Calculated properties

PuGaSb2 (space group C2221) was studied in r2SCAN, where its work of adhesion at the interface with Mg(0001) calculated with the r2SCAN functional equals 1.49 J/m2 and its r2SCAN wetting ratio with Mg(0001) equals 1.223.
GaMg₂Li₂ (space group Cmcm) (partner: Mg(0001), face: (1 1 1)) was studied in r2SCAN, where its work of adhesion at the interface with Mg(0001) calculated with the r2SCAN functional equals 1.20 J/m2.